Calculated properties

With r2SCAN+rVV10 with HSE06 band edges, we obtain for a S-on-Cd antisite defect in Cd₂SeS (space group P4̄m2) an E_ZPL (electron capture, initial charge +1) of 1.30 eV, a Franck-Condon shift dFC for capture of an electron by a center of charge +1 of 0.57 eV, an average phonon energy ⟨ħω⟩ for electron trapping at a defect of charge +1 of 23 meV, a lower bound to the Huang-Rhys S factor for electron capture at a centre in charge state +1 of 25.3, a classical nonradiative multiphonon (NMP) barrier for electron capture in charge state +1 of 0.23 eV and an emission peak energy for radiative electron capture in charge state +1 of 0.73 eV.